Simulation summary

Within r2SCAN+rVV10, Pd3In7 [Im-3m] is found to have a work of adhesion to Al(111) by r2SCAN+rVV10 of 1.60 J/m². Within r2SCAN+rVV10, DyNi₂Si [Pnma] (partner: Al(111)) is found to have a work of adhesion to Al(111) by r2SCAN+rVV10 of 2.95 J/m². Within r2SCAN+rVV10, O₂SnTh₂ [I4/mmm] (partner: Al(111), face: (0 0 1)) is found to have a work of adhesion to Al(111) by r2SCAN+rVV10 of 2.66 J/m² and a wetting ratio with Al(111) by r2SCAN+rVV10 of 1.22. Within r2SCAN+rVV10, WNiP [P-62m] (partner: Al(111), face: (0 0 1)) is found to have a work of adhesion to Al(111) by r2SCAN+rVV10 of 4.67 J/m². Within r2SCAN+rVV10, OSn₂Ti₆ [P3̄m1] (partner: Al(111)) is found to have a work of adhesion to Al(111) by r2SCAN+rVV10 of 2.95 J/m². Within r2SCAN+rVV10, DyB2C [P42/mbc] (partner: Al(111)) is found to have a work of adhesion to Al(111) by r2SCAN+rVV10 of 2.45 J/m² and a wetting ratio with Al(111) by r2SCAN+rVV10 of 1.12.